Simulation summary

r2SCAN+rVV10 run on HgGeS (space group Pmmn) finished: net magnetic moment = 0.00 μB per atom
r2SCANh run on orthorhombic CaHfO3 finished: volume = 12.7 Å³ per atom
r2SCANh run on Lu3TaO7 (space group C2221) finished: static dielectric constant = 21.2
DFT (r2SCAN) run on (111) Bi2PdO4 surface (space group P4/ncc) finished: surface energy = 0.64 J/m²
DFT (r2SCAN) run on Sr10MnRu4O20 (space group I4/m) finished: formation energy = -2.44 eV per atom
strained cells' stresses (r2SCAN) run on CdZnSeS (space group R3m) finished: longitudinal modulus, as AMSET was given it = 89 GPa
Boltzmann equation in r2SCAN+rVV10, with Cd's mass set to 69.2 run on CdGa4As4S (space group R3m), temperature: 300, mass of: Cd, mass: 69.2 finished: share of the lattice thermal conductivity that is tunnelling between modes at 300 K by the Boltzmann equation in r2SCAN, with one element's mass changed = 0.72 %, share of the heat-carrying phonons' scattering that is by four-phonon collisions at 300 K by the Boltzmann equation in r2SCAN, with one element's mass changed = 14.1 %, free path beyond which half of the heat is carried at 300 K by the Boltzmann equation in r2SCAN, with one element's mass changed = 137.4 nm, lattice thermal conductivity along a at 300 K by the Boltzmann equation in r2SCAN, with one element's mass changed = 22.44 W/(m K), lattice thermal conductivity along b at 300 K by the Boltzmann equation in r2SCAN, with one element's mass changed = 22.44 W/(m K), lattice thermal conductivity along c at 300 K by the Boltzmann equation in r2SCAN, with one element's mass changed = 13.01 W/(m K)
r2SCAN+U, with HSE06's ε∞ run on LiCoPO4 (space group Cc) finished: static dielectric constant = 5.4